Simulation summary

one-shot HSE06 on r²SCAN+rVV10 orbitals and geometries gives a free-standing (-101) film of 8 cation layers cut from monoclinic (P21/c) Hf0.5Zr0.5O2 (Hf and Zr in alternate planes, with 1 × (O replaced by 2 F) on each face per 35 Å² cell) (remark: not checked against measurements) a surface energy γ (mean of both faces, relative to the crystal and free HF and H2O at 0 K) of 0.2 J/m², an energy above the monoclinic bulk (space group P21/c), with HF and H2O referenced to the free molecules at 0 K of 45.3 meV per cation, a ΔE per O → 2 F exchange vs. the bare slab (HF in, H2O out, negative if favorable) of -2.730 eV and an ionization energy shift with respect to the bare film (referenced to the bulk band edge, average of both faces) of 1.95 eV.
one-shot HSE06 on r²SCAN+rVV10 orbitals and geometries gives a suspended 13-cation-layer-thick TiO2 membrane cut parallel to the (110) plane of anatase (I41/amd) (bare) (remark: not checked against measurements) a surface energy γ (mean of both faces) of 1.2 J/m².